{"compound": "Ge1 Hf1 O8 Sn2", "space_group": "Cmmm", "method": "DFT (PBEsol)", "lowest optical phonon frequency at Γ (imaginary shown as negative) [cm-1]": 84.12}
{"compound": "Mg2 Sr3", "space_group": "P4/mmm", "method": "PET-OMAD-S (machine-learned potential)", "lowest optical phonon frequency at Γ (imaginary shown as negative) [cm-1]": 34.07}
{"compound": "ordered Sn0.5Ge0.5Se0.5Te0.5", "space_group": "Cc", "method": "MACE-MPA-0 (machine-learned potential)", "lowest optical phonon frequency at Γ (imaginary shown as negative) [cm-1]": 43.48}
{"compound": "RhPt4", "space_group": "I4/m", "method": "SevenNet-l3i5 (machine-learned potential)", "lowest optical phonon frequency at Γ (imaginary shown as negative) [cm-1]": 81.12}
{"compound": "Ga1 Ti1 Zn1", "space_group": "P6_3/mmc", "method": "DFT (PBEsol)", "lowest optical phonon frequency at Γ (imaginary shown as negative) [cm-1]": 54.10}
{"compound": "Cu1 Mo1 Rh2", "space_group": "I4/mmm", "method": "MACE-MPA-0 (machine-learned potential)", "lowest optical phonon frequency at Γ (imaginary shown as negative) [cm-1]": 140.7}
{"compound": "C4 Si1 Ta2 Ti1", "space_group": "P3m1", "method": "PET-OMAD-S (machine-learned potential)", "lowest optical phonon frequency at Γ (imaginary shown as negative) [cm-1]": 63.70}
{"compound": "VIr5", "space_group": "Cmmm", "method": "DFT (PBEsol)", "lowest optical phonon frequency at Γ (imaginary shown as negative) [cm-1]": 115.2}
{"compound": "Al3AsSb2", "space_group": "P63mc", "method": "DFT-LDA", "lowest optical phonon frequency at Γ (imaginary shown as negative) [cm-1]": 33.18}
{"compound": "ordered Hf0.5Ti0.5As0.5P0.5", "space_group": "P-3m1", "method": "PET-MAD-S 1.6 (machine-learned potential)", "lowest optical phonon frequency at Γ (imaginary shown as negative) [cm-1]": 100.5}
{"compound": "perovskite RbCuF3", "space_group": "I4/mcm", "method": "DFT (PBEsol)", "lowest optical phonon frequency at Γ (imaginary shown as negative) [cm-1]": 95.72}
{"compound": "Al2TeSe4", "space_group": "I4/m", "method": "DFT (PBEsol)", "lowest optical phonon frequency at Γ (imaginary shown as negative) [cm-1]": 92.72, "average electronic part of the relative permittivity": 9.591, "long-wavelength refractive index n∞ averaged over polarisation directions": 3.097}
{"compound": "Cu1 In1 La1", "space_group": "P-62m", "method": "MACE-MPA-0 (machine-learned potential)", "lowest optical phonon frequency at Γ (imaginary shown as negative) [cm-1]": 64.44}
{"compound": "ordered Mg0.5Cd0.25Zn0.25Se", "space_group": "P3m1", "method": "DFT (PBEsol)", "lowest optical phonon frequency at Γ (imaginary shown as negative) [cm-1]": 33.60}
{"compound": "Ga3 Rh1 Sn2 Y3", "space_group": "P-62m", "method": "DFT (PBEsol)", "lowest optical phonon frequency at Γ (imaginary shown as negative) [cm-1]": 91.61}
{"compound": "Al1 Ge1 P1", "space_group": "P3m1", "method": "DFT (PBEsol)", "lowest optical phonon frequency at Γ (imaginary shown as negative) [cm-1]": 67.32}
{"compound": "As2 Mg2 Pd3", "space_group": "C2/m", "method": "MACE-MPA-0 (machine-learned potential)", "remark": "doubtful: it relaxed to a cell whose proportions differ from the given one's by over 8%", "lowest optical phonon frequency at Γ (imaginary shown as negative) [cm-1]": 74.47}
{"compound": "Mo1 N1 Ta1", "space_group": "R3m", "method": "MACE-MPA-0 (machine-learned potential)", "lowest optical phonon frequency at Γ (imaginary shown as negative) [cm-1]": 96.76}
{"compound": "PtAg2Cu4", "space_group": "R3m", "method": "EAM (force field)", "lowest optical phonon frequency at Γ (imaginary shown as negative) [cm-1]": 32.86}
{"compound": "BeZn2SeTe2", "space_group": "P3m1", "method": "DFT (PBEsol)", "lowest optical phonon frequency at Γ (imaginary shown as negative) [cm-1]": 41.00}
{"compound": "Fe5 Ga1", "space_group": "Cmmm", "method": "DFT (PBEsol)", "lowest optical phonon frequency at Γ (imaginary shown as negative) [cm-1]": 98.55}
{"compound": "La1 Nb1 Si3", "space_group": "P6_3/mmc", "method": "DFT (PBEsol)", "lowest optical phonon frequency at Γ (imaginary shown as negative) [cm-1]": 93.06}
{"compound": "Ba3Au4", "space_group": "Immm", "method": "MACE-MPA-0 (machine-learned potential)", "lowest optical phonon frequency at Γ (imaginary shown as negative) [cm-1]": 29.11}
{"compound": "Ni8 Ti1", "space_group": "I4/mmm", "method": "DFT (PBEsol)", "lowest optical phonon frequency at Γ (imaginary shown as negative) [cm-1]": 181.7}